First-principles data

formula & symmetry & system & method & remark & surface energy [J m-2] \\
\hline
GaAl3N2P2 & P3m1 & (11-20) surface, 3.5 Å film & PET-OMAD-S (machine-learned potential) & - & 0.53 \\
RbSmC2O6 & C2/c & (001) surface, 6.7 Å film & PET-OMat-S (machine-learned potential) & - & 0.28 \\
HfPdCuGa & F-43m & (110) surface, 6.6 Å film & r2SCAN+SOC & - & 1.68 \\
CsC2N5 & C2/c & (001) surface, 6.0 Å film & r2SCAN & - & 0.08 \\
(001)-oriented VCr3 surface & Cmcm, no. 63 & 4.0 Å thick film & PBEsol & - & 3.41 \\
ScNb2O6 & P21/c & (010) surface, 9.5 Å film & MS-PBEl & doubtful: it includes the strain energy of another functional's geometry & 0.67 \\
Zr3Ti3Ge2Si & P-62m & (10-10) surface, 6.1 Å film & PET-OMat-S (machine-learned potential) & - & 1.92 \\
NbPtCu & P-6m2 & (11-20) surface, 6.5 Å film & BEEF-vdW & doubtful: it includes the strain energy of another functional's geometry & 2.11 \\
(110)-oriented UCo surface & I2_13, no. 199 & 13.2 Å thick film & LDA & doubtful: it includes the strain energy of another functional's geometry & 2.42 \\
IrPt8 & I4/mmm & (110) surface, 11.7 Å film & PET-OMat-S (machine-learned potential) & - & 1.84 \\
(110)-oriented NiTeO4 surface & Imma, no. 74 & 8.5 Å thick film & HISS & not the ground state; doubtful: it includes the strain energy of another functional's geometry & 1.53 \\
(100)-oriented ScRuNiSi2 surface & I-4m2, no. 119 & 7.7 Å thick film & SevenNet-0 (machine-learned potential) & - & 1.57 \\